Calculated properties

Within RPBE//rev-vdW-DF2, the reaction Ru(EtCp)2* → Ru(EtCp)* + (EtCp)* on Ru(0001) precovered with 5.0 O per nm² (1.59 nm² of surface per periodic cell) (remark: a lower path, on which other bonds change too, may exist; the path may rise further; any barrier to entering the layer is left out; only an estimate, as no saddle converged) is found to have an apparent activation energy relative to the gas-phase reactant of 2.83 eV.
the conversion of one adsorbed N2H4 to 2 adsorbed NH2 species on the rhodium (111) surface precovered by CH2CHCH2 at an areal density of 3.0 per nm² (1.01 nm² of surface per periodic cell) was studied in optB88-vdW//rev-vdW-DF2 (remark: the same calculation in rev-vdW-DF2 missed its lab check on clean surfaces' barriers; any barrier to entering the layer is left out), where its apparent activation energy relative to the gas-phase reactant equals -0.71 eV.